Calculated properties

formula  case  theory  remark  log10 of the Eyring rate per bond in s⁻¹ (80 °C, in pure water)  log10 of the Eyring rate per bond in s⁻¹ (160 °C, in pure water)
aqueous Si-C hydrolysis of low-k OSG (cluster model SiF3-CH3)  associative pathway in pure water, 6 extra explicit H2O  ωB97M-V/C-PCM//B3LYP-D4  this method missed its lab check; the change with temperature is unreliable  -10.8  -8.2